Simulation summary

r2SCAN gives Y₂ZnC (P6₃/mmc, hexagonal) an interband ε2 (3 eV) of 7.2 and an interband ε2 (5 eV) of 4.9.
r²SCAN shifted to the HSE06 gap predicts that Sr₃MnN₃ (Cmcm, orthorhombic) has a refractive index at 589 nm (along a) of 2.72, a refractive index at 589 nm (along b) of 2.82 and a refractive index at 589 nm (along c) of 2.96.
r²SCAN+rVV10 predicts that BaSrRhCu (R3m, rhombohedral) has an elastic constant (C11) of 68.5 GPa, an elastic constant (C12) of 30.0 GPa, an elastic constant (C13) of 7.2 GPa, an elastic constant (C33) of 32.5 GPa, an elastic constant (C44) of 3.1 GPa and an elastic constant (C14) of 1.2 GPa.
r2SCAN gives CoNi₂ (I4₁/amd, tetragonal) a states at the Fermi level per eV per atom of its element (Co 3d) of 0.95 and a states at the Fermi level per eV per atom of its element (Ni 3d) of 0.57.
r²SCAN+U gives Co₃Mn₅O₁₆ (Cm, monoclinic) an energy above hull of 99 meV/atom and a density of 5.00 g/cm³.
r2SCAN gives VNi₁₂Zn₃ (P4/mmm, tetragonal) a plasma frequency of 3.28 eV, a rms Fermi velocity of 2.82 ×10⁵ m/s, a resistivity times mean free path of 15.6 ×10⁻¹⁶ Ω m², a lowest plasma frequency of 2.48 eV, a highest plasma frequency of 3.62 eV and a resistivity times mean free path along best axis of 13.1 ×10⁻¹⁶ Ω m².
r2SCAN gives L1₀-ordered AgAu an absorption of a small sphere in water (400 to 700 nm) of 36 μm²/μm³ and an absorption of a small sphere in water (700 to 1350 nm) of 0.95 μm²/μm³.
r2SCAN gives Pd8Se2S (C2/m) a states at the Fermi level of 0.50 per eV per atom.